DFT results

At the r²SCAN+rVV10 level, a shorted capacitor of tetragonal (P4mm) BaTiO3 (001) between RuO2-ended SrRuO3(001) electrodes (17 cation planes thick, ending in BaO, cubic perovskite SrRuO3 strained to fit the film, abrupt single-domain model, with Pb in place of all the outermost cations at its top interface, polarized away from the top interface, at the interface that the polarization points away from) (remark: not checked against measurements) shows a N_contacts/A for Pb(film)–Sr(electrode) of 6.4 per nm², a smallest interatomic separation between film-side Pb and electrode-side Sr of 3.99 Å and an average Pb(film)–Sr(electrode) contact distance of 3.99 Å.